{"formula": "Sc-substituted wurtzite AlN (16.7% cation-site substitution)", "case": "(0001) epitaxial film, -2% biaxial strain, alloy modeled by one Al40Sc8N48 SQS", "xc": "r2SCAN+rVV10", "mean qB(Al) [e]": 2.50, "mean qB(Sc) [e]": 1.87, "mean qB(N) [e]": -2.40}
{"formula": "layered hexagonal (held flat) AlN with Sc on 8.33% of the cation sites", "case": "clamped to the wurtzite phase's (0001) plane at +2% biaxial strain, one quasi-random Al44Sc4N48 cell", "xc": "r2SCAN+rVV10", "mean qB(Al) [e]": 2.53, "mean qB(Sc) [e]": 1.86, "mean qB(N) [e]": -2.47}
{"formula": "layered hexagonal phase of AlN with a scandium cation fraction of 41.7%, constrained to stay flat", "case": "pinned to the wurtzite polymorph's (0001) surface mesh, biaxial in-plane strain of +3%, cation disorder from a single Al28Sc20N48 SQS", "xc": "r2SCAN+rVV10", "mean qB(Al) [e]": 2.51, "mean qB(Sc) [e]": 1.87, "mean qB(N) [e]": -2.24}
{"formula": "layered hexagonal AlN (constrained planar) with 16.7% of the cations replaced by B in complete columns along the c axis", "case": "σ = 0, Al40B8N48 supercell", "xc": "r2SCAN+rVV10", "mean qB(Al) [e]": 2.52, "mean qB(B) [e]": 2.20, "mean qB(N) [e]": -2.47}
{"formula": "layered hexagonal phase of Al0.83Sc0.17N with an yttrium cation fraction of 8.33%, constrained to stay flat", "case": "no applied stress, one SQS realization with cell contents Al36Sc8Y4N48", "xc": "r2SCAN+rVV10", "mean qB(Al) [e]": 2.51, "mean qB(Y) [e]": 1.94, "mean qB(Sc) [e]": 1.88, "mean qB(N) [e]": -2.36}
{"formula": "polar orthorhombic (Pca21) ZrO2 with Al on 6.25% of the cation sites and compensating vacancies on 1.56% of the O sites", "case": "(001) film at 0% biaxial strain, one quasi-random Zr30Al2O63 cell", "xc": "r2SCAN+rVV10", "mean qB(Al) [e]": 2.59, "mean qB(Zr) [e]": 2.69, "mean qB(O) [e]": -1.36}
{"formula": "Al0.67Sc0.33N in the sodium chloride structure with Be occupying 2.08% of the cation positions and O occupying 2.08% of the anion positions", "case": "no applied stress, one SQS realization with cell contents Al31Sc16BeN47O", "xc": "r2SCAN+rVV10", "mean qB(Al) [e]": 2.52, "mean qB(Sc) [e]": 1.90, "mean qB(Be) [e]": 1.73, "mean qB(N) [e]": -2.31, "mean qB(O) [e]": -1.62}
{"formula": "wurtzite Al0.75Sc0.25N with Ca on 2.08% of the cation sites and O on 2.08% of the anion sites", "case": "stress-free, one quasi-random Al35Sc12CaN47O cell", "xc": "r2SCAN+rVV10", "mean qB(Al) [e]": 2.49, "mean qB(Sc) [e]": 1.89, "mean qB(Ca) [e]": 1.44, "mean qB(N) [e]": -2.34, "mean qB(O) [e]": -1.54}
{"formula": "Dy-substituted wurtzite AlN (16.7% cation-site substitution)", "case": "no applied stress, one SQS realization with cell contents Al40Dy8N48", "xc": "r2SCAN+rVV10", "mean qB(Al) [e]": 2.49, "mean qB(Dy) [e]": 1.88, "mean qB(N) [e]": -2.39}
{"formula": "tetragonal (P42/nmc) Hf0.5Zr0.5O2 with Al on 12.5% of the cation sites and Ta on 12.5% of the cation sites", "case": "stress-free, one quasi-random Hf12Zr12Al4Ta4O64 cell", "xc": "r2SCAN+rVV10", "remark": "the tetragonal cell is distorted, and is tetragonal only on average", "mean qB(Al) [e]": 2.59, "mean qB(Hf) [e]": 2.72, "mean qB(Zr) [e]": 2.69, "mean qB(Ta) [e]": 3.03, "mean qB(O) [e]": -1.37}
{"formula": "layered hexagonal (held flat) AlN with Nd on 16.7% of the cation sites", "case": "stress-free, one quasi-random Al40Nd8N48 cell", "xc": "r2SCAN+rVV10", "mean qB(Al) [e]": 2.50, "mean qB(Nd) [e]": 1.86, "mean qB(N) [e]": -2.39}
{"formula": "Y-substituted wurtzite AlN (8.33% cation-site substitution)", "case": "(0001) epitaxial film, +2% biaxial strain, alloy modeled by one Al44Y4N48 SQS", "xc": "r2SCAN+rVV10", "mean qB(Al) [e]": 2.49, "mean qB(Y) [e]": 1.99, "mean qB(N) [e]": -2.45}
{"formula": "layered hexagonal phase of Al0.83Sc0.17N with a lutetium cation fraction of 4.17%, constrained to stay flat", "case": "no applied stress, one SQS realization with cell contents Al38Sc8Lu2N48", "xc": "r2SCAN+rVV10", "mean qB(Al) [e]": 2.51, "mean qB(Lu) [e]": 1.92, "mean qB(Sc) [e]": 1.88, "mean qB(N) [e]": -2.38}
{"formula": "layered hexagonal phase of Al0.75Sc0.25N with a gadolinium cation fraction of 8.33%, constrained to stay flat", "case": "no applied stress, one SQS realization with cell contents Al32Sc12Gd4N48", "xc": "r2SCAN+rVV10", "mean qB(Al) [e]": 2.50, "mean qB(Gd) [e]": 1.85, "mean qB(Sc) [e]": 1.88, "mean qB(N) [e]": -2.29}
{"formula": "zinc blende AlN doped with 50% In on the cation sites", "case": "no applied stress, one SQS realization with cell contents Al24In24N48", "xc": "r2SCAN+rVV10", "mean qB(Al) [e]": 2.49, "mean qB(In) [e]": 1.52, "mean qB(N) [e]": -2.01}
{"formula": "wurtzite Al0.67Sc0.33N with As on 2.08% of the anion sites", "case": "stress-free, one quasi-random Al32Sc16N47As cell", "xc": "r2SCAN+rVV10", "mean qB(Al) [e]": 2.49, "mean qB(Sc) [e]": 1.88, "mean qB(N) [e]": -2.29, "mean qB(As) [e]": -2.14}